Simulation summary

Mg2 O6 Sn3 Zn1 (space group Fmm2, no. 42) was studied in optB86b-vdW+U (remark: doubtful: it includes the strain energy of another functional's geometry), where its alloy formation enthalpy from the I4mm parent compounds MgSnO2 and ZnSnO2 equals 6.724 meV/atom.
Mg1 O6 Sn3 Zn2 (space group Fmm2, no. 42) was studied in optB86b-vdW+U (remark: doubtful: it includes the strain energy of another functional's geometry), where its alloy formation enthalpy from the I4mm parent compounds MgSnO2 and ZnSnO2 equals 6.647 meV/atom.